1. Bi3SbO8 (P-1): DFT-PBEsol transverse speed of sound in a polycrystal 2.333 km/s, elastic Debye temperature 323.6 K
2. TaNb2Pd3 (P4/mmm): DFT-PBEsol lowest optical phonon at the zone centre (negative if imaginary) 77.70 cm⁻¹, resistivity from phonons at 300 K (in the basal plane) 14.71 μΩ cm, resistivity from phonons at 300 K (along c) 13.75 μΩ cm, electron-phonon coupling constant λ 0.497, electrons' mean free path at 300 K 5.588 nm